When a neutral Al vacancy (next to 8 Al, 2 Rh and 2 Ti) in TiRh2Al8 [Immm] (33-atom cell) is calculated with DFT (r2SCAN), the density of electronic states g(E) within roughly 0.4 eV on either side of the Fermi level is 0.408 states/eV per atom. When a Pd-for-Pt substitution (site 3 of 4) in Pt3CoFe2 [P4/mmm] (16.7% Pd) is calculated with hybrid DFT (HSE06), the density of electronic states g(E) within roughly 0.4 eV on either side of the Fermi level is 0.403 states/eV per atom, the spin polarisation of the electronic states near the Fermi level is -50.39 %, the total spin moment ms of the cell is 20.2 μ_B and the max. atomic spin moment ms is 3.548 μ_B. We ran r2SCAN+rVV10 on a Hf-for-Fe substitution in L12 PtFe3 [Pm-3m] (1 in 24) (remark: doubtful: the cells may differ in a second way, such as a distortion that only some of them made, so their differences needn't come from the stated change) and found that its density of electronic states g(E) within roughly 0.4 eV on either side of the Fermi level is 0.708 states/eV per atom, its spin polarisation of the electronic states near the Fermi level is -68.88 %, its total spin moment ms of the cell is 69.86 μ_B and its max. atomic spin moment ms is 3.286 μ_B. We ran DFT (r2SCAN) on a neutral La vacancy (site 2 of 3) in La5Si2Te [Fmmm] (32-atom cell) (remark: doubtful: this method may have relaxed the cell to another structure than the given one) and found that its density of electronic states g(E) within roughly 0.4 eV on either side of the Fermi level is 0.967 states/eV per atom. We ran DFT (r2SCAN) on a neutral Pt antisite on the Fe site (next to 6 Co and 6 Fe) in PtCo2Fe2 [R3m] (35-atom cell) and found that its density of electronic states g(E) within roughly 0.4 eV on either side of the Fermi level is 0.736 states/eV per atom, its spin polarisation of the electronic states near the Fermi level is -60.60 %, its total spin moment ms of the cell is 66.47 μ_B and its max. atomic spin moment ms is 3.099 μ_B. When a Co-for-Ru substitution in L12 Ru3Nb (16.7% Co) is calculated with DFT (r2SCAN), the density of electronic states g(E) within roughly 0.4 eV on either side of the Fermi level is 1.062 states/eV per atom. When a Re-for-Au substitution in Au2Nb [P6/mmm] (16.7% Re) is calculated with WC, the density of electronic states g(E) within roughly 0.4 eV on either side of the Fermi level is 0.821 states/eV per atom. When SrRhAs [P63/mmc] is calculated with SCAN+rVV10, the density of electronic states g(E) within roughly 0.4 eV on either side of the Fermi level is 0.742 states/eV per atom. When SnIn2Pd4Ca [R-3m] is calculated with DFT (PBEsol), the density of electronic states g(E) within roughly 0.4 eV on either side of the Fermi level is 0.352 states/eV per atom. When an Al-for-Mo substitution in MoAs2 [C2/m] (1 in 12) is calculated with DFT (r2SCAN), the density of electronic states g(E) within roughly 0.4 eV on either side of the Fermi level is 0.381 states/eV per atom. When Rh3IrMg4 [R-3m] is calculated with r2SCAN+rVV10, the density of electronic states g(E) within roughly 0.4 eV on either side of the Fermi level is 0.702 states/eV per atom. When a Te-for-P substitution in Ni4TiP2 [P42/mnm] (1 in 8) is calculated with hybrid DFT (HSE06), the density of electronic states g(E) within roughly 0.4 eV on either side of the Fermi level is 0.513 states/eV per atom. We ran mBEEF on a C-for-N substitution in Rh2LaSrN2 [P-4m2] (1 in 8) and found that its density of electronic states g(E) within roughly 0.4 eV on either side of the Fermi level is 0.336 states/eV per atom. When a neutral Sc-on-Ir antisite in Sc2IrCo3 [R-3m] (24-atom cell) is calculated with DFT (PBEsol), the density of electronic states g(E) within roughly 0.4 eV on either side of the Fermi level is 1.187 states/eV per atom. When a vanadium-for-Ti substitution in Ti3Zr3GeSi2 [P31m] (1 in 9) is calculated with DFT (PBEsol), the density of electronic states g(E) within roughly 0.4 eV on either side of the Fermi level is 0.719 states/eV per atom. We ran DFT (r2SCAN) on NiPt7 [Fm-3m] (remark: doubtful: the cells may be in different spin or electronic states, so their differences needn't come from the stated change) and found that its density of electronic states g(E) within roughly 0.4 eV on either side of the Fermi level is 1.266 states/eV per atom, its spin polarisation of the electronic states near the Fermi level is -29.38 % and its max. atomic spin moment ms is 1.129 μ_B. When Pt2Rh2Ti3 [C2/m] is calculated with r2SCAN+rVV10, the density of electronic states g(E) within roughly 0.4 eV on either side of the Fermi level is 0.742 states/eV per atom. We ran DFT (PBEsol) on PdMoTiZr [F-43m] and found that its density of electronic states g(E) within roughly 0.4 eV on either side of the Fermi level is 0.603 states/eV per atom. We ran DFT (r2SCAN) on a neutral La-on-Fe antisite (site 2 of 2) in CaLa3Fe4O12 [Pm] (40-atom cell) and found that its density of electronic states g(E) within roughly 0.4 eV on either side of the Fermi level is 0.153 states/eV per atom, its spin polarisation of the electronic states near the Fermi level is 11.81 %, its total spin moment ms of the cell is 30.89 μ_B and its max. atomic spin moment ms is 3.887 μ_B. When Al substituting for Fe (site 3 of 3) in MnFe2Pt2Ni [P4/mmm] (1 in 16) is calculated with r2SCAN+rVV10 (remark: not the ground state), the density of electronic states g(E) within roughly 0.4 eV on either side of the Fermi level is 0.586 states/eV per atom, the spin polarisation of the electronic states near the Fermi level is -53.00 %, the total spin moment ms of the cell is 91.22 μ_B and the max. atomic spin moment ms is 3.889 μ_B. When a Si-for-Al substitution in AlGaLa [P63/mmc] (1 in 8) is calculated with DFT (PBEsol), the density of electronic states g(E) within roughly 0.4 eV on either side of the Fermi level is 0.626 states/eV per atom. When a neutral Bi vacancy in Rh6B2Sn3Bi2 [P-62m] (26-atom cell) is calculated with hybrid DFT (HSE06), the density of electronic states g(E) within roughly 0.4 eV on either side of the Fermi level is 0.296 states/eV per atom. When a Ge-for-C substitution in Hf4SiC2 [P21/m] (1 in 8) is calculated with DFT (r2SCAN), the density of electronic states g(E) within roughly 0.4 eV on either side of the Fermi level is 0.380 states/eV per atom. When RuTa2 [Fmmm] is calculated with DFT (PBEsol) (remark: doubtful: the average over energy may be far from the value at the Fermi level itself, and can even change the other way), the density of electronic states g(E) within roughly 0.4 eV on either side of the Fermi level is 0.798 states/eV per atom.